DFT results

At the ωB97M-V/SMD//B3LYP-D4 level, the second intermediate of the Si(OSiH3)F2–OSiH3 cluster (modelling SiO2) during hydrolytic cleavage of its Si–O bond in water (1 further explicit water, in pure water, associative path; at this point: adduct) shows a WBI(Si–O_leaving) of 0.36, a q_IAO(central Si) of 1.99 e and a charge of the departing O atom in the intrinsic atomic orbital basis of -0.84 e.

At the r²SCAN on HSE06 geometries level, an Au–Mn defect pair (Au_Si–Mn_i) in c-silicon (charge +1, spin 3/2, about C3v symmetry, nucleus: Au with 4 Si at 2.34 to 2.50 Å and 1 Mn at 2.57 Å, part of the defect, 2.57 Å from the atom with the most spin) (remark: transition-metal guests' couplings missed their lab check; may be spin-contaminated; sensitive to the k-mesh; the orbital term is left out, and may be large) shows an isotropic hyperfine parameter a for ¹⁹⁷Au of 24.7 MHz and a ¹⁹⁷Au anisotropic hyperfine coupling b (A∥ = a + 2b) of 2.70 MHz.